Calculated properties

Calculations on Al on Hf's site next to Ta on Hf's site in monoclinic HfO2 in P21/c (charge -1, spin 1/2, about C1 symmetry, nucleus: O with 1 Ta at 2.02 Å and 2 Hf at 2.09 to 2.12 Å, 2.02 Å from the atom with the most spin) with HSE06 yield a ¹⁷O isotropic hyperfine coupling constant of 3.89 MHz, an axial component of the ¹⁷O hyperfine tensor, (A∥ − A_iso)/2 of -3.01 MHz, a ¹⁷O quadrupole coupling constant of -1.49 MHz, an EFG asymmetry (Vxx − Vyy)/Vzz of 0.45, a net spin within the atom's Voronoi cell of 0.028 electrons and a PAW-sphere s spin population of the atom of -0.001 electrons.